DFT results

When IrRh2Co5 (I4/mmm) is calculated with r²SCAN, the volume is 12.4 A^3/atom.
We ran rVV10 on Ti3Se2 (I4/mmm) and found that its volume is 19.2 A^3/atom.
We ran r²SCAN on SrCaS2 (I41/amd) and found that its volume is 25.5 A^3/atom.
We ran PET-OMAD-S (machine-learned potential) on In₂AlAsSb₂ (F222, orthorhombic) and found that its volume is 23.9 A^3/atom.